Computed values

Ge(110) covered with hydrogen except at the reacting site, band of the antisymmetric Ge-H stretch of GeH3 bonded to Ge (2 modes per cell) at the reacting site before the step GeH3* → GeH* + H2(g) (at two bonded surface atoms (Ge-GeH3 and Ge-H)), slab model with a cell area of 1.4 nm² | r2SCAN+rVV10 | lowest harmonic normal-mode frequency within the band 2131 cm⁻¹ | harmonic wavenumber of the highest mode in the band 2158 cm⁻¹
amorphous Si3N4 with 4.3 NH2 and 4.3 NH per nm², band of the symmetric N-H stretch of NH2 bonded to Si (3 modes per cell), 1.2 nm² cell | r2SCAN+rVV10 (remark: such values missed their lab check in r2SCAN+rVV10; one small patch, and a learned potential made the glass) | lowest harmonic normal-mode frequency within the band 3478 cm⁻¹ | harmonic wavenumber of the highest mode in the band 3504 cm⁻¹
bare Si(100), with buckled dimers (p(2×2)), band of the rock of CH3 bonded to Si (the highest in wavenumber of 3 such; 3 modes per cell) at the reacting site after the step SiMe3(NMe2) → SiMe3* + NMe2*, 1.2 nm² cell | r2SCAN+rVV10 (remark: the product may have lower forms) | lowest harmonic normal-mode frequency within the band 841 cm⁻¹ | harmonic wavenumber of the highest mode in the band 859 cm⁻¹
α-Al2O3(0001) (hydroxylated, bridging OH: 15.3 nm⁻²), band of the bend of CH bonded to two C (mixed with the bend of CH bonded to two C and Hf; the 7th highest in wavenumber of 7 such; 2 modes per cell) at the reacting site after the step O-H* + Hf(MeCp)2Me(OMe) → O-Hf(MeCp)2(OMe)* + CH4, slab model with a cell area of 1.4 nm² | r2SCAN+rVV10 (remark: such values missed their lab check in r2SCAN+rVV10; the product may have lower forms) | lowest harmonic normal-mode frequency within the band 744 cm⁻¹ | harmonic wavenumber of the highest mode in the band 753 cm⁻¹
AlN(10-10) with NH2 and H coadsorbed one per site on all first-layer Al and N atoms respectively, band of the umbrella of CH3 bonded to N (3 modes per cell) at the reacting site after the step N-H* + Hf(NEtMe)4 → N-Hf(NEtMe)3* + HNEtMe, slab model with a cell area of 0.9 nm² | r2SCAN+rVV10 (remark: noisy force constants; the product may have lower forms) | lowest harmonic normal-mode frequency within the band 1427 cm⁻¹ | harmonic wavenumber of the highest mode in the band 1432 cm⁻¹
α-cristobalite SiO2(101) with 4.9 single silanols per nm², band of the rock of CH3 bonded to N (the 3rd highest in wavenumber of 5 such; 2 modes per cell) at the reacting site after the step O-H* + SiMe2(NMe2)2 → O-SiMe(NMe2)2* + CH4, 1.6 nm² cell | r2SCAN+rVV10 (remark: such values missed their lab check in r2SCAN+rVV10; the product may have lower forms) | lowest harmonic normal-mode frequency within the band 1165 cm⁻¹ | harmonic wavenumber of the highest mode in the band 1175 cm⁻¹
hydroxylated (-111) surface of monoclinic HfO2 with 2.3 terminal OH/nm² and 2.3 bridging OH/nm², band of the antisymmetric deformation of CH3 bonded to O (6 modes per cell) at the reacting site after the step O-H* + Hf(OMe)4 → O-Hf(OMe)3* + MeOH, slab model with a cell area of 1.3 nm² | r2SCAN+rVV10 (remark: such values missed their lab check in r2SCAN+rVV10; the product may have lower forms) | lowest harmonic normal-mode frequency within the band 1480 cm⁻¹ | harmonic wavenumber of the highest mode in the band 1506 cm⁻¹
bare Ru(0001), band of the C-H stretch of CH3 bonded to N (the 2nd highest in wavenumber of 5 such; 4 modes per cell) at the reacting site after the step Hf(NMe2)4 → Hf(NMe2)3* + NMe2*, 1.0 nm² cell | r2SCAN+rVV10 (remark: such values missed their lab check in r2SCAN+rVV10; the product may have lower forms) | lowest harmonic normal-mode frequency within the band 2944 cm⁻¹ | harmonic wavenumber of the highest mode in the band 2969 cm⁻¹